Computed values

LAK on r²SCAN geometries run on low-density a-InGaZnO₄ model with ρ = 5.53 g·cm⁻³, O atom (bonded to 1 In and 2 Ga at 1.86 to 2.19 Å), defect-free, melt-quenched sample 3 (remark: such values missed their lab check; a learned potential made the glass) finished: C_Q(¹⁷O) = 4.95 MHz